First-principles data

* Ca2Pd7ZnP3 [I-4m2, no. 119]: r2SCAN calculated band gap Eg 0.00 eV
* CuInGaO4 [P21/m, no. 11]: HSE06 calculated band gap Eg 2.43 eV